Simulation summary

Compound	Symmetry	System	Functional	Remark	Result
Rb2NiBr5	I4mm	-	PET-OMat-S (machine-learned potential)	-	shear modulus (Hill average) 4.85 GPa; Young's modulus (Hill average) 12.64 GPa; elastic constant C11 16.68 GPa; elastic constant C12 7.79 GPa; elastic constant C13 8.31 GPa; elastic constant C33 13.73 GPa
WCo7	Fm-3m	-	PET-OMat-S (machine-learned potential)	-	shear modulus (Hill average) 104.2 GPa; Young's modulus (Hill average) 263.7 GPa; elastic constant C11 262.8 GPa; elastic constant C12 148.7 GPa; elastic constant C44 155.9 GPa; Poisson's ratio (Hill average) 0.265
Fe3PtPd2Ni2	Amm2	-	EAM (force field)	-	shear modulus (Hill average) 43.32 GPa; Young's modulus (Hill average) 118.8 GPa; Poisson's ratio (Hill average) 0.371; longitudinal speed of sound in a polycrystal 4.303 km/s; transverse speed of sound in a polycrystal 1.948 km/s; elastic Debye temperature 281.1 K
Rb2LiGaF6	Fm-3m	-	DFT-PBEsol	-	shear modulus (Hill average) 19.59 GPa; Young's modulus (Hill average) 51.70 GPa; elastic constant C11 57.08 GPa; elastic constant C12 43.04 GPa; elastic constant C44 37.76 GPa
PbTl2Se2O8	R-3m	-	SevenNet-0 (machine-learned potential)	-	shear modulus (Hill average) 4.11 GPa; Young's modulus (Hill average) 11.00 GPa; elastic constant C11 30.55 GPa; elastic constant C12 24.12 GPa; elastic constant C13 4.10 GPa; elastic constant C33 8.48 GPa
cubic NaTaO3	Pm-3m	-	BLYP	-	shear modulus (Hill average) 110.0 GPa; Young's modulus (Hill average) 276.2 GPa; elastic constant C11 422.4 GPa; elastic constant C12 70.80 GPa; elastic constant C44 79.63 GPa
alpha-YSF	P4/nmm	-	AM05	-	shear modulus (Hill average) 62.64 GPa; Young's modulus (Hill average) 159.0 GPa; elastic constant C11 192.8 GPa; elastic constant C12 72.34 GPa; elastic constant C13 78.70 GPa
Pd2CuSn4	C2/m	-	MACE-MPA-0 (machine-learned potential)	-	shear modulus (Hill average) 15.86 GPa; Young's modulus (Hill average) 44.02 GPa; Poisson's ratio (Hill average) 0.388; longitudinal speed of sound in a polycrystal 3.224 km/s; transverse speed of sound in a polycrystal 1.380 km/s; elastic Debye temperature 167.2 K
Nb7Sn	I4/mmm	-	MACE-MPA-0 (machine-learned potential)	-	shear modulus (Hill average) 38.83 GPa; Young's modulus (Hill average) 108.6 GPa; elastic constant C11 232.6 GPa; elastic constant C12 171.4 GPa; elastic constant C13 145.8 GPa; elastic constant C33 214.8 GPa
Cd2Zn3S3Se2	R3m	-	SevenNet-l3i5 (machine-learned potential)	-	shear modulus (Hill average) 18.29 GPa; Young's modulus (Hill average) 49.56 GPa; elastic constant C11 81.09 GPa; elastic constant C12 45.73 GPa; elastic constant C13 38.90 GPa; elastic constant C33 102.5 GPa
NiCu2Sn4	R-3m	-	PET-OMat-S (machine-learned potential)	-	shear modulus (Hill average) 26.61 GPa; Young's modulus (Hill average) 71.75 GPa; elastic constant C11 110.2 GPa; elastic constant C12 67.58 GPa; elastic constant C13 57.33 GPa; elastic constant C33 123.3 GPa
Ta5Cr4	I4/mmm	-	PET-OMat-S (machine-learned potential)	-	shear modulus (Hill average) 59.56 GPa; Young's modulus (Hill average) 163.1 GPa; elastic constant C11 302.3 GPa; elastic constant C12 167.3 GPa; elastic constant C13 151.4 GPa; elastic constant C33 322.9 GPa
Ba2CaSe3	P-3m1	at the lattice parameters of Ba2CaS3	SevenNet-0+D3(BJ) (machine-learned potential)	-	shear modulus (Hill average) 25.94 GPa; Young's modulus (Hill average) 69.33 GPa; elastic constant C11 102.8 GPa; elastic constant C12 45.82 GPa; elastic constant C13 61.89 GPa; elastic constant C33 90.31 GPa
Zr2Co2Cu	C2/c	-	EAM (force field)	doubtful: it relaxed to a cell whose proportions differ from the given one's by over 8%	shear modulus (Hill average) 42.41 GPa; Young's modulus (Hill average) 115.3 GPa; Poisson's ratio (Hill average) 0.360; longitudinal speed of sound in a polycrystal 4.896 km/s; transverse speed of sound in a polycrystal 2.292 km/s; elastic Debye temperature 311.7 K
LaRuSbO6	P312	-	optPBE-vdW	-	shear modulus (Hill average) 50.00 GPa; Young's modulus (Hill average) 133.3 GPa; elastic constant C11 232.8 GPa; elastic constant C12 125.4 GPa; elastic constant C13 93.39 GPa; elastic constant C33 151.6 GPa
Au2SnSb	P-6m2	-	PET-OMat-S (machine-learned potential)	-	shear modulus (Hill average) 19.75 GPa; Young's modulus (Hill average) 54.48 GPa; elastic constant C11 100.8 GPa; elastic constant C12 64.05 GPa; elastic constant C13 55.84 GPa; elastic constant C33 126.7 GPa
Mg3Cd2ZnS6	P3m1	-	MACE-MPA-0+D3(BJ) (machine-learned potential)	-	shear modulus (Hill average) 17.32 GPa; Young's modulus (Hill average) 47.44 GPa; elastic constant C11 84.21 GPa; elastic constant C12 51.22 GPa; elastic constant C13 43.75 GPa; elastic constant C33 98.86 GPa
InAl3SbAs3	P3m1	-	DFT-PBEsol	-	shear modulus (Hill average) 31.35 GPa; Young's modulus (Hill average) 80.45 GPa; elastic constant C11 106.9 GPa; elastic constant C12 43.05 GPa; elastic constant C13 32.46 GPa
ZnPo	F-43m	-	DFT-PBEsol	-	shear modulus (Hill average) 18.66 GPa; Young's modulus (Hill average) 48.86 GPa; elastic constant C11 58.55 GPa; elastic constant C12 34.76 GPa; elastic constant C44 25.24 GPa; Poisson's ratio (Hill average) 0.309
FeIrNi6	P4/mmm	-	PET-OMat-S (machine-learned potential)	-	shear modulus (Hill average) 88.33 GPa; Young's modulus (Hill average) 230.1 GPa; elastic constant C11 343.6 GPa; elastic constant C12 88.81 GPa; elastic constant C13 155.9 GPa; elastic constant C33 258.1 GPa
MnFe4Co2Pd	I4/mmm	-	MACE-MPA-0 (machine-learned potential)	-	shear modulus (Hill average) 58.81 GPa; Young's modulus (Hill average) 157.7 GPa; elastic constant C11 193.4 GPa; elastic constant C12 141.8 GPa; elastic constant C13 158.5 GPa; elastic constant C33 182.1 GPa
Ni3Pd3Ga2	Pmmm	-	MACE-MPA-0 (machine-learned potential)	-	shear modulus (Hill average) 63.30 GPa; Young's modulus (Hill average) 167.3 GPa; Poisson's ratio (Hill average) 0.322; longitudinal speed of sound in a polycrystal 4.940 km/s; transverse speed of sound in a polycrystal 2.533 km/s; elastic Debye temperature 356.0 K
C2N2Te3	Pnma	-	rVV10	-	shear modulus (Hill average) 6.90 GPa; Young's modulus (Hill average) 17.78 GPa; Poisson's ratio (Hill average) 0.289
CoNi6AgAl8	Cmmm	-	PET-OMat-S (machine-learned potential)	-	shear modulus (Hill average) 66.11 GPa; Young's modulus (Hill average) 172.9 GPa; Poisson's ratio (Hill average) 0.308; longitudinal speed of sound in a polycrystal 6.248 km/s; transverse speed of sound in a polycrystal 3.292 km/s; elastic Debye temperature 472.2 K
Cr6SnPb	Pm-3	-	MACE-MPA-0 (machine-learned potential)	-	shear modulus (Hill average) 23.51 GPa; Young's modulus (Hill average) 66.91 GPa; elastic constant C11 233.2 GPa; elastic constant C12 100.8 GPa; elastic constant C44 9.70 GPa; Poisson's ratio (Hill average) 0.423
Ru2CuNiAl4	P4mm	-	PET-OMat-S (machine-learned potential)	-	shear modulus (Hill average) 82.71 GPa; Young's modulus (Hill average) 211.6 GPa; elastic constant C11 239.7 GPa; elastic constant C12 121.3 GPa; elastic constant C13 119.0 GPa; elastic constant C33 237.9 GPa
YCoOsGe2	I-4m2	-	MACE-MPA-0 (machine-learned potential)	-	shear modulus (Hill average) 58.44 GPa; Young's modulus (Hill average) 152.4 GPa; elastic constant C11 194.9 GPa; elastic constant C12 79.09 GPa; elastic constant C13 105.5 GPa; elastic constant C33 197.9 GPa
CAsF5N2OSe2	P21/c	-	rVV10	-	shear modulus (Hill average) 7.00 GPa; Young's modulus (Hill average) 18.64 GPa; Poisson's ratio (Hill average) 0.331
Ta2Re7	P-3m1	-	MACE-MPA-0 (machine-learned potential)	-	shear modulus (Hill average) 99.74 GPa; Young's modulus (Hill average) 273.1 GPa; elastic constant C11 501.9 GPa; elastic constant C12 282.4 GPa; elastic constant C13 264.0 GPa; elastic constant C33 508.2 GPa
LiHg2AlSe4	I-4	-	PET-OMat-S+D3(BJ) (machine-learned potential)	-	shear modulus (Hill average) 14.95 GPa; Young's modulus (Hill average) 40.25 GPa; elastic constant C11 56.16 GPa; elastic constant C12 39.61 GPa; elastic constant C13 36.53 GPa; elastic constant C33 55.25 GPa
CrPd5P	P4/mmm	-	MACE-MPA-0 (machine-learned potential)	-	shear modulus (Hill average) 53.33 GPa; Young's modulus (Hill average) 142.2 GPa; elastic constant C11 199.3 GPa; elastic constant C12 128.1 GPa; elastic constant C13 103.0 GPa; elastic constant C33 211.9 GPa
C24H20ClNO2Te2	P-1	-	r²SCAN+D3(BJ)	-	shear modulus (Hill average) 2.48 GPa; Young's modulus (Hill average) 6.77 GPa; Poisson's ratio (Hill average) 0.363